Simulation summary

Q: What does r²SCAN+rVV10 give for antipolar orthorhombic (Pbca) Hf0.5Zr0.5O2 with Sc on 3.12% of the cation sites and P on 3.12% of the cation sites (stress-free, one quasi-random Hf15Zr15ScPO64 cell)?
A: The effective coordination number of Sc is 6.8, the mean interatomic distance from Sc to its bonded neighbors is 2.162 Å, the effective coordination number of Hf is 6.7, the mean interatomic distance from Hf to its bonded neighbors is 2.130 Å, the effective coordination number of Zr is 6.6 and the mean interatomic distance from Zr to its bonded neighbors is 2.141 Å.